Simulation summary

compound  symmetry  system  method  remark  result
Sr2Mg2SiGe  P4mm  neutral Mg vacancy, 24-atom cell, from the pure elements  HSE06  doubtful: it includes the strain energy of another functional's geometry  energy of formation 2.24 eV
1T-VSe2  -  point defect Al_{V}, 1 in 9  HSE06+D3(BJ)  -  D(E) averaged from about 0.4 eV below to about 0.4 eV above E_F 0.280 states/eV per atom; spin polarization P close to the Fermi level 46.92 %; total spin magnetic moment of the cell 8.17 Bohr magnetons; maximum local spin moment 1.694 Bohr magnetons
LaVO4  P21/c  In substituting for V, 1 in 4  HSE06  -  substitution energy E_sub 9.16 eV
ZrNbCN  No. 156  point defect Hf_{Zr} (site 3 of 3), 1 in 12  r2SCAN  -  substitution energy E_sub -0.03 eV